Simulation summary

Q: What does r2SCAN+rVV10 give for a bilayer of H-WSeTe (Te-W-Se from the bottom) on H-WSeTe (Se-W-Te from the bottom) in AbA AcA stacking (anion positions in capital letters, lowest atomic plane first) (remark: not checked against measurements)?
A: The relative stacking energy (AbA BaB set to zero) is 83.21 meV per unit cell and the interlayer separation measured between the facing planes of atoms is 4.250 Å.

Q: What does rev-vdW-DF2 give for a bilayer of H-MoSeTe (Te-Mo-Se from the bottom) on H-MoSeTe (Se-Mo-Te from the bottom) midway between AbA BaB and AbA CbC stacking (sites lettered from the bottom, anions in capitals) (remark: not checked against measurements; sensitive to the choice of valence shells)?
A: The relative stacking energy (AbA BaB set to zero) is 41.73 meV per unit cell and the interlayer separation measured between the facing planes of atoms is 3.702 Å.

Task: estimate the DFT-LDA result for an antiparallel bilayer of H-WTe2 in AbA CbC stacking (anion positions in capital letters, lowest atomic plane first) (remark: not checked against measurements).
Answer: relative stacking energy (AbA BaB set to zero) 65.71 meV per unit cell, interlayer separation measured between the facing planes of atoms 3.603 Å, in-plane rigid-layer mode frequency 6.9 cm-1 and layer-breathing mode (LBM) frequency for rigid layers 18.2 cm-1